Simulation summary

Os3ReV12 in Pm-3m | PBEsol | compression modulus 264 GPa
CuAu2V3O12 in C2/c | r2SCAN+U | compression modulus 18 GPa
Au3Zr6C4 in R-3m | r2SCAN | compression modulus 167 GPa
MgCd3Te4 in Amm2 | r2SCAN+rVV10 | compression modulus 42 GPa
LiBeN in F-43m | r2SCAN | compression modulus 165 GPa
GaIr2As in Pmn21 | r2SCAN+rVV10 | compression modulus 192 GPa
Pd4Fe2Cr in C2/m | r2SCAN | compression modulus 169 GPa
NiCrO2 in P21/m | r2SCAN | compression modulus 172 GPa
Ir12Ta3As2 in C222 | r2SCAN | compression modulus 298 GPa
Cu13O14 in P-1 | r2SCAN+U+rVV10 | compression modulus 131 GPa
HgSrTe2 in I4/mcm | r2SCAN+rVV10 | compression modulus 40 GPa
InNb8Ta8Se6S in P4mm | r2SCAN+rVV10 | compression modulus 106 GPa
LaTlSe2 in R-3m | r2SCAN+rVV10 | compression modulus 41 GPa
AlBe2Co3 in P-3m1 | r2SCAN | compression modulus 204 GPa
Sn13Ge4 in Fd-3m | r2SCAN | compression modulus 42 GPa
RuBaO4 in Pna21 | r2SCAN | compression modulus 51 GPa